## yttrium sesquioxide (Y₂O₃) [Ia3̄, #206], bixbyite structure, shear on (011) along [100], other stress components relaxed
r²SCAN results
strain perpendicular to the slip plane at a shear strain of 1.4%: 0.0 %
strain perpendicular to the slip plane at a shear strain of 3.5%: 0.0 %
strain perpendicular to the slip plane at a shear strain of 7%: -0.1 %
strain perpendicular to the slip plane at a shear strain of 10.5%: -0.1 %
strain perpendicular to the slip plane at a shear strain of 14%: -0.2 %
strain perpendicular to the slip plane at a shear strain of 17.5%: -0.3 %

## scandium trialuminide (Al₃Sc) [Pm3̄m, #221], L1₂, equal biaxial tensile strain within (111), zero stress normal to the plane
r²SCAN results
remark: past the first instability in r2SCAN
out-of-plane strain at 12% biaxial strain: -4.8 %
out-of-plane strain at 14% biaxial strain: -5.7 %
out-of-plane strain at 16% biaxial strain: -6.6 %
out-of-plane strain at 18% biaxial strain: -7.4 %
out-of-plane strain at 20% biaxial strain: -8.1 %
out-of-plane strain at 22% biaxial strain: -8.9 %

## In [I4/mmm], body-centred tetragonal structure, in shear on (011) along [100], other stresses relaxed
r²SCAN results
remark: in r2SCAN the structure is unstable, or nearly so, even before it's strained; past the peak, where the crystal may have given way
strain perpendicular to the slip plane at a shear strain of 7.9%: 1.2 %

## platinum dialuminide (PtAl₂) [Fm3̄m, #225], CaF2-type lattice under a superposed hydrostatic pressure of 4 GPa, sheared in the (001) plane in the [110] direction, other stresses relaxed, referenced to the compressed state
r²SCAN results
remark: past the first instability in r2SCAN
strain perpendicular to the slip plane at a shear strain of 31.5%: -12.0 %
strain perpendicular to the slip plane at a shear strain of 35%: -14.7 %